Calculated properties

Compound; Symmetry; System; experiment; Method; Remark; Computed band gap [eV]
La2Cu2O5; C2/m; (100) surface, 18.3 Å film; -; PBEsol; -; 0.00
tetragonal FeMnYGe2; I-4m2, no. 119; (100) slab, 3.9 Å film; -; HSE06; -; 0.00
orthorhombic Li2RbF3; Immm, no. 71; (100) slab, 9.6 Å film; -; HSE06; -; 7.50
tetragonal Zn4Cu2Mg; I4/mmm, no. 139; (100) slab, 9.5 Å film; -; LDA; -; 0.00
WIr2Co; Ama2; -; -; HSE06; -; 0.00
ZrO2; Pnma; -; ZrO2 (phase not stated): band gap 5.8 eV; vdW-DF-cx; -; 4.08
CaCo2Sn2; I4/mmm; (101) surface, 7.8 Å film; -; r2SCAN; -; 0.00
orthorhombic TlAg2AsS4; I222, no. 23; (100) slab, 10.0 Å film; -; HISS; doubtful: the cells may differ in a second way, such as a distortion that only some of them made, so their differences needn't come from the stated change; 2.42
trigonal SnPb2STe2; P-3m1, no. 164; (11-20) slab, 4.4 Å film; -; HSEsol; -; 1.64
RhMo2Ta3; -; (010) film, about 13 Å thick ({110} on the underlying cubic axes), with W for the outermost Mo; -; HSE06; -; 0.00
orthorhombic Ru6V5Mg; Immm, no. 71; (001) slab, 6.3 Å film; -; HSE06; -; 0.00
orthorhombic VLaO3; -; (100) slab, 5.5 Å film; bulk VLaO3 (Pnma): optical gap 1.0 eV (indirect absorption edge, approximate); HSE06; "not the ground state; doubtful"; 1.75